Within MACE-MPA-0+D3(BJ) (machine-learned potential), Kr [Im3̄m, No. 229] is found to have an energy relative to the hcp structure of -3.47 meV/atom. Xe [Fmmm, No. 69] was studied in r2SCAN+D3(BJ), where its energy relative to the hcp structure equals 22.39 meV/atom.